crystal, case, method, remark, kinetic energy of the Al along the normal (at 40.81 fs) [eV], kinetic energy of the Al along the normal (at 48.31 fs) [eV], kinetic energy of the Al along the normal (at 57.94 fs) [eV], kinetic energy of the Al along the normal (at 68.18 fs) [eV]
reconstructed variant of F-bearing amorphous Al2O3, "recoil ejection of Al from the surface, Al kicked along the outward surface normal with 20.64 eV, bonded by 3 Al-O and 1 Al-F bonds, 2.74 Å beneath the topmost atom, 1.11 nm² supercell, T = 0 K, single trajectory", r²SCAN molecular dynamics, a learned potential made the glass, 5.31, 4.65, 4.07, 3.63